First-principles data

We ran rev-vdW-DF2 on on Ir(100), the step Ir(cyclo-CCH2CH2CHCHCH2CH2CH)(a) → Ir(a) + cyclo-CCH2CH2CHCHCH2CH2CH(a) (remark: a much lower path may exist; an earlier saddle may be higher; further bonds break past the saddle) and found that its transition-state Ir–C bond length for the bond being broken is 2.31 Å, its ν‡ (magnitude of the imaginary frequency, fixed slab) is 714 1/cm, its net Bader charge of the adsorbate at the transition state is -0.45 e and its ZPE(TS) − ZPE(reactant state) is -0.17 eV.